| Crystal | System | Functional | Remark | Result |
|---|---|---|---|---|
| a-Ga-Zn-O (cation ratio Ga:Zn = 1:2) | Zn atom (bonded to 4 O at 1.93 to 2.09 Å) (the lower in coupling of 2 such), quenched sample no. 7, free of defects | r²SCAN with semicore states | such values missed their lab check; a learned potential made the glass | quadrupole coupling C_Q of ⁶⁷Zn -17.3 MHz |
| a-Ga-Zn-O (cation ratio Ga:Zn = 1:5) | Zn atom (bonded to 4 O; 2.46 Å from the defect) at interstitial H (charge -1; as a hydroxyl; nearest metals Zn at 2.4 Å, Zn at 2.4 Å, Zn at 2.5 Å, Ga at 2.6 Å and Zn at 2.8 Å) | HSE06 on r²SCAN geometries | such values missed their lab check; a learned potential made the glass; metals trap two of the electrons, and in HSE06 such forms are almost never as stable as charge +1 | quadrupole coupling C_Q of ⁶⁷Zn -22.5 MHz |
| amorphous In-Zn oxide (In:Zn = 1:2) | Zn atom (bonded to 4 O; 3.83 Å from the defect) at an O vacancy with two H 4.3 Å away (charge 0; as two H on metals; the missing O was bonded to 4 In; the metals nearest to the vacant site are In at 2.2 Å, In at 2.7 Å, In at 2.7 Å, In at 2.9 Å and Zn at 3.0 Å) | r2SCAN | such values missed their lab check; a learned potential made the glass; includes a lasting rearrangement of the glass; the sign means little, as η is near 1 | quadrupole coupling C_Q of ⁶⁷Zn 14.0 MHz; field-gradient asymmetry η 0.97 |